a collision-limit estimate on r2SCAN-D4//PBE0-D3(BJ) run on gas-phase reaction [HfF4]2 → 2 HfF4 (remark: not checked against measurements) finished: upper bound on log10(k∞/s⁻¹) at 200 °C = 6.6, upper bound on log10(k∞/s⁻¹) at 300 °C = 8.5, upper bound on log10(k∞/s⁻¹) at 400 °C = 9.9
transition-state theory with Eckart tunneling on PBE0-D3(BJ)//ωB97X-D3(BJ) run on the gas-phase silylation ZrCl4 + SiH2Cl2 → Zr(SiHCl2)Cl3 + HCl (remark: not checked against measurements) finished: log₁₀[k∞(100 °C)/(cm³ molec⁻¹ s⁻¹)] = -38.6, log₁₀[k∞(200 °C)/(cm³ molec⁻¹ s⁻¹)] = -33.4, log₁₀[k∞(300 °C)/(cm³ molec⁻¹ s⁻¹)] = -30.0, log₁₀[k∞(400 °C)/(cm³ molec⁻¹ s⁻¹)] = -27.6
r2SCAN+rVV10 run on isolated Pd atom on unsupported graphene with a tetravacancy centred on one C site, its three neighbours also missing, at its adsorption site (remark: the spin state depends on the k-mesh) finished: Hirshfeld spin population of Pd, N↑ − N↓ = 0.00 μB, total magnetic moment = 0 μB
HSE06 hybrid DFT run on Au adsorbed on free-standing monolayer 1T-ZrS2 (remark: depends on the cell's size; not checked against measurements) finished: binding energy of the free neutral atom to the sheet (positive if bound) = 0.93 eV